## NaFe2Sb2 (space group I4/mmm)
PET-OMat-S (machine-learned potential) results
isotropic shear modulus μ (Hill approximation): 10.64 GPa
Hill-averaged Young's modulus: 28.74 GPa
elastic constant C11: 40.68 GPa
elastic constant C12: 38.28 GPa
elastic constant C13: 16.13 GPa
elastic constant C33: 65.26 GPa

## Cr2AlInSe6 (space group Cm), spin-restricted
HSE results
remark: doubtful: it includes the strain energy of another functional's geometry
E − E(FM start): 3199 meV per Cr atom

## ordered Hg0.5Cd0.5S (space group R3m), keeping the HgZnS2 lattice
HSE06@PBE results
calculated band gap: 1.31 eV

## ordered Ge1.5Si1.5C (space group Pmm2)
HSE results
calculated lowest direct band-gap energy E_dir: 0.509 eV

## Al4Ni3Ag (space group P-4m2), +0.8% uniaxial strain along [001]
r²SCAN results
lattice parameter a: 3.685 Å
c-axis length: 7.813 Å
mass per unit volume: 6.134 g/cm^3
mean distance to the closest neighbouring atom: 2.518 Å
shortest Ni–X distance (X in the first shell): 2.501 Å
maximum first-shell bond length around nickel: 2.881 Å

## TiPd2 (space group I4/mmm)
HSE12s results
average DOS within approximately ±0.2 eV of the Fermi level: 0.438 states/eV per atom
⟨v_F⟩: 4.587 10⁵ m/s

## Pt2Cu4Al9 (space group P-3m1), keeping the Ni2Cu4Al9 lattice
DFT-LDA results
calculated band gap: 0.00 eV

## Pd3In (space group Pm-3m), +0.8% [111] uniaxial strain
vdW-DF3-opt1 results
volume: 15.9 Å3/atom

## C6H18B3Cl6N3Ge3 (space group R3c), keeping the C6H18B3Cl6N3Si3 lattice
rVV10 results
elastic constant C33: 23.29 GPa
elastic constant C44: 5.65 GPa
Voigt-Reuss-Hill Poisson ratio ν_VRH: 0.307

## Au3Cu2 (space group P-3m1), +3.6% [11-20] uniaxial strain
MACE-MPA-0 (machine-learned potential) results
energy relative to the unstrained structure: -0.232 meV/atom
uniaxial stress σ (positive in tension): 0.611 GPa

## TiSnNbS6 (space group P-31c)
MS-PBEl results
remark: doubtful: it includes the strain energy of another functional's geometry
ΔH_f: -0.79 eV/atom

## Au4CuBi4 (space group I-42m)
HSEsol results
volume: 23.3 Å3/atom